Simulation summary

Calculations on iridium incorporated on the platinum sublattice (Ir_Pt) in PtSi2 (space group Pnnm, orthorhombic) (1/8 substitution) with r²SCAN yield a unit-cell edge length a of 5.635 Å, a b-axis lattice constant of 6.038 Å, a c lattice constant of 2.803 Å, an average nearest-neighbor distance at the 8-coordinate dopant site of 2.525 Å and a ΔV_atom/V_atom of -0.491 %.
With GGA-PBEsol, we obtain for a neutral Si vacancy (site 1 of 2) in LuSi2NbO8 (space group I-4) (60-atom cell, from the pure elements) a defect formation energy of 12.8 eV.
Calculations on yttrium incorporated on the lanthanum sublattice (Y_La) in La2Pd4ZnAl3 (space group C222, orthorhombic) (1/8 substitution) with PET-OMAD-S (machine-learned potential) (remark: doubtful: it relaxed to a cell whose proportions differ from the given one's by over 8%) yield an energy of substitution of -0.1 eV.
Calculations on HfFeGe (space group I4/mmm, tetragonal) with r2SCAN+rVV10 yield an electronic density of states near the Fermi level (within about 0.2 eV) of 0.451 states/eV per atom, a spin polarization near the Fermi level of -3.93 % and a largest local spin magnetic moment μ_spin of 2.742 Bohr magnetons.
Calculations on a (100)-oriented TbNi2B2C surface (space group I4/mmm, tetragonal) (slab thickness = 5.2 Å) with HSE yield a vacuum work function of 3.8 eV.
With optB86b-vdW, we obtain for SrNiSi2 (space group P2_1/m, monoclinic) an electronic density of states near the Fermi level (within about 0.4 eV) of 0.450 states/eV per atom.
Calculations on MgCu2Se2 (space group R-3m, rhombohedral) with GGA-PBEsol yield an E_form of -0.5 eV atom⁻¹.
With HSE, we obtain for KHBr2 (space group I4/mcm, tetragonal) a unit-cell edge length a of 7.420 Å and a c lattice constant of 8.395 Å.
With HSE06+BSE, we obtain for MgGe2O5 (space group Pbam) a refractive index n at 589 nm with electron-hole interaction of 1.942.
Calculations on a (110)-oriented Sr2P surface (space group Fd-3m, cubic) (slab thickness = 11.0 Å) with r2SCAN+SOC (remark: doubtful: it includes the strain energy of another functional's geometry) yield a γ_surf of 0.7 J m-2.
Calculations on a neutral aluminum vacancy defect (Vac_Al) (next to 5 Al, 4 Co and 1 Sc) in ScCo4Al8 (space group I4/mmm, tetragonal) (26 atoms/cell) with HSE yield an electronic density of states near the Fermi level (within about 0.4 eV) of 0.386 states/eV per atom.
With SevenNet-0+D3(BJ) (machine-learned potential), we obtain for KGeF2I (space group P2_1/m, monoclinic) (remark: doubtful: it relaxed to a cell whose proportions differ from the given one's by over 8%) a θ_D from the mean sound velocity of 159.4 K.
Calculations on the (010) surface of Cs2CaClI3 (space group Immm) (6.0 Å film) with GGA-PBEsol yield an E_vac − E_VBM of 5.8 eV.
With DFT-LDA, we obtain for a neutral oxygen vacancy defect (Vac_O) (site 1 of 4) in ordered AlTa0.5Nb0.5O4 (space group C2, monoclinic) (24-atom simulation cell, with respect to the elemental phases) (remark: doubtful: it includes the strain energy of another functional's geometry) a defect formation energy of 6.2 eV.
Calculations on neutral antisite yttrium on the strontium sublattice (Y_Sr) in SrLaY2Co (space group P4/mmm, tetragonal) (30 atoms/cell) with r²SCAN yield a mean radial shift ⟨Δr⟩ of the defect's first neighbours (negative if inward) of -0.099 Å and a maximum host-atom displacement Δr_max of 0.143 Å.
With r²SCAN, we obtain for a (10-11)-oriented La4Zn2In surface (space group R-3m, rhombohedral) (slab thickness = 8.9 Å) a vacuum work function of 2.8 eV.
Calculations on a (10-10)-oriented Ti6AuAs2 surface (space group P-62m, hexagonal) (slab thickness = 12.1 Å) with GGA-PBEsol yield an electronic density of states near the Fermi level (within about 0.2 eV) of 1.242 states/eV per atom.
Calculations on Y2RhSi3 (space group P6_3/mmc, hexagonal) with GGA-PBEsol yield an E_form of -1.0 eV atom⁻¹.
Calculations on the (110) surface of LaYNiCu (space group F-43m) (4.9 Å film) with HSE yield a calculated energy gap of 0.0 eV.
Calculations on V4CrMo4 (space group C2/m, monoclinic) with SevenNet-l3i5 (machine-learned potential) yield a bulk modulus B_0 of 226 GPa.
With vdW-DF-cx, we obtain for CaInO2Cl (space group C2/m, monoclinic) a calculated direct gap E_g,dir of 3.092 eV.
With HSE, we obtain for the (110) surface of MgHgTe2 (space group I-42d) (9.1 Å film) an E_vac − E_VBM of 5.9 eV.
Calculations on the (001) surface of WPd4 (space group I4/m) (5.7 Å film) with WC yield an electronic density of states near the Fermi level (within about 0.2 eV) of 0.929 states/eV per atom.
Calculations on nickel incorporated on the cobalt sublattice (Ni_Co) (site 1 of 2) in Ti6Co7Al16 (space group Fm-3m, cubic) (1/7 substitution) with rMS-RPBEl yield an electronic density of states near the Fermi level (within about 0.4 eV) of 0.640 states/eV per atom.
With r²SCAN, we obtain for manganese incorporated on the copper sublattice (Mn_Cu) in La2Pd2Cu (space group C2/m, monoclinic) (1/6 substitution) a unit-cell edge length a of 9.754 Å, a b-axis lattice constant of 5.692 Å, a c lattice constant of 4.583 Å, an average nearest-neighbor distance at the 4-coordinate dopant site of 2.708 Å and a ΔV_atom/V_atom of 0.902 %.
Calculations on a neutral strontium vacancy defect (Vac_Sr) in SrTeO4 (space group I4_1/a, tetragonal) (24-atom simulation cell, with respect to the elemental phases) with HSE (remark: doubtful: it includes the strain energy of another functional's geometry) yield a defect formation energy of 12.4 eV.
With BEEF-vdW, we obtain for a (11-20)-oriented Ba5Sr2Au2 surface (space group P-3m1, trigonal) (slab thickness = 4.5 Å) a vacuum work function of 2.5 eV.
With rMS-RPBEl, we obtain for a (110)-oriented ordered Ta0.5Nb0.5Mo surface (space group P4/mmm, tetragonal) (slab thickness = 6.8 Å) a vacuum work function of 4.5 eV.
Calculations on an atomically thin sheet of Pd3NiSe8 (space group C2/m, monoclinic) (2-layer) with r2SCAN+D3(BJ) yield an electronic density of states near the Fermi level (within about 0.2 eV) of 0.410 states/eV per atom.
Calculations on a (110)-oriented slab of MgYPdAu (t ≈ 12 Å, outermost Au atoms replaced with Ag) with GGA-PBEsol yield a mean nearest-neighbour distance of 2.822 Å, a height difference Δz between the highest and lowest atoms of 9.785 Å and a d_NN between a substituted site and the rest of the film of 2.871 Å.
With vdW-DF-cx, we obtain for gold incorporated on the cobalt sublattice (Au_Co) (site 1 of 2) in RuCo2CuAl4 (space group P4/mmm, tetragonal) (1/8 substitution) an electronic density of states near the Fermi level (within about 0.4 eV) of 0.371 states/eV per atom.
With rVV10, we obtain for an atomically thin sheet of ordered ZrSe0.75Te1.25 (space group Pm, monoclinic) (2-layer) a cleavage energy E_cl of 0.4 J m-2.